According to GLLB-SC, Hg2 Mg4 S3 Se3 [No. 156] has a mean electron mass of 0.19 electron masses.
At the r2SCAN level, PbSn2Mg2Te5 [I4mm] shows a mean electron mass of 0.26 electron masses.
At the PBEsol level, F2 H4 K3 Rb3 [No. 5] shows a mean electron mass of 0.63 electron masses.
According to PBEsol, Ca5MgTe5S [Cm] (+0.75% biaxial strain in the (100) plane) (remark: doubtful) has a mean electron mass of 0.37 electron masses.
At the r2SCAN level, Ca1 Ga2 Se2 Te2 [No. 66] shows a mean electron mass of 0.34 electron masses.
According to r²SCAN+D3(BJ), C2H3AgClN [No. 11] (at 3 GPa) (remark: doubtful) has a mean electron mass of 1.66 electron masses.
At the OFR2 level, Al3 As5 Ga4 P2 [No. 44] shows a mean electron mass of 0.13 electron masses.
According to rVV10, CH8N4O4S [No. 2] (at 1 GPa) (remark: doubtful) has a mean electron mass of 5.11 electron masses.